Simulation summary

1. diamond cubic Si (space group No. 227), Si–Ge defect pair (Si_i–Ge_Si), charge +1, spin 1/2, about Cs symmetry, nucleus: Si with 6 Si at 2.41 to 2.53 Å, part of the defect and with the most spin: r2SCAN on HSE06 geometries (remark: this charge is never the stable one) net spin within the atom's Voronoi cell 0.235 electrons
2. dissociative electron capture by SnF2(NH2) in the gas phase giving SnF2 + NH2⁻: ωB97M-V//ωB97X-D3(BJ) (remark: not checked against measurements) minimum energy thermochemically required for the reaction at 0 K 0.36 eV
3. the reaction Al(N(CH3)2)2Cl* → Al(N(CH3)2)Cl* + N(CH3)2* on Al-terminated θ-CuAl2(001): harmonic transition-state theory on rev-vdW-DF2 (remark: this method missed its lab check on barriers) log10(k_1/s⁻¹), forward step, T = 200 °C 8.0, log10(k_1/s⁻¹), forward step, T = 300 °C 9.0, log10(k_1/s⁻¹), forward step, T = 400 °C 9.7, 300 °C reverse rate constant per site at unit coverages, log10(k/s⁻¹) 10.0, reactive sticking coefficient at 300 °C (log10) 0.0
4. rutile GeO2 (space group No. 136), H–N defect pair (H_i–N_O), charge +1, spin 1/2, about Cs symmetry, nucleus: O with 3 Ge at 1.88 to 1.91 Å, 2.69 Å from the atom with the most spin, mean of 2 alike: HSE06 oxygen-17 hyperfine interaction tensor eigenvalue closest to zero 0.58 MHz, principal component of A(¹⁷O) with the second-largest magnitude 0.92 MHz, oxygen-17 hyperfine interaction tensor eigenvalue farthest from zero -6.43 MHz, core correction A_1c to the ¹⁷O Fermi-contact hyperfine coupling 1.54 MHz
5. gas-phase reaction Cu(hfac)(vtms) → Cu(hfac) + SiMe3(vinyl), hfac: hexafluoroacetylacetonato, vtms: vinyltrimethylsilane: a collision-limit estimate on CCSD(T)//PBE0-D3(BJ) (remark: not checked against measurements) upper-limit estimate of log10(k_∞ / s⁻¹) at T = 200 °C -1.2, upper-limit estimate of log10(k_∞ / s⁻¹) at T = 300 °C 2.5, upper-limit estimate of log10(k_∞ / s⁻¹) at T = 400 °C 5.0
6. gas-phase DI process e⁻ + MoCl4(NH2) → 2e⁻ + MoCl4⁺ + NH2: B2GP-PLYP-D3(BJ)//ωB97X-D3(BJ) (remark: not checked against measurements) minimum energy thermochemically required for the reaction at 0 K 10.90 eV
7. amorphous In-Ga-Zn oxide (In:Ga:Zn = 1:2:1), O atom (neighbours Ga at 1.92 Å (which has 4 O), Ga at 1.94 Å (4 O), In at 2.34 Å (5 O), In at 2.38 Å (6 O); 3.14 Å from the defect) at an O vacancy holding two H (charge +1; as H2; the missing O was bonded to 1 In, 1 Ga and 1 Zn; nearest metals Ga at 2.0 Å, Zn at 2.0 Å, In at 2.9 Å, Ga at 3.1 Å and Ga at 3.2 Å): LAK on r2SCAN geometries (remark: a learned potential made the glass; this form is never the stable one in HSE06) s-orbital spin population in the atom's PAW sphere 0.004 electrons, p component of the local spin magnetization in the PAW sphere 0.047 electrons
8. 4H-SiC (space group No. 186), N–F defect pair (N_i–F_C), 4H polytype, charge +1, spin 1/2, on the hexagonal site of C, about Cs symmetry, nucleus: C with 4 Si at 1.85 to 1.89 Å, 2.64 Å from the atom with the most spin, mean of 2 alike: PBEsol on HSE06 geometries (remark: a lower, rearranged state exists) isotropic ¹³C hyperfine coupling constant 1.71 MHz, ¹³C anisotropic hyperfine parameter b (A∥ = a + 2b) 2.77 MHz, net spin within the atom's Voronoi cell 0.022 electrons